DFT results

[r2SCAN] SnCdTl₂S₄ (space group Pmma): energy of formation = -0.56 eV/atom
[HSE06] β-LiAsSe₂: net moment = 0.00 μB/atom
[r2SCAN] VNaK₂O₄ (space group I-4): density = 2.70 g/cm³, energy above competing phases = 39 meV/atom, cohesive energy = 4.69 eV/atom
[HSE06] Pb₂LiCs (space group I-42d): calculated band gap = 0.06 eV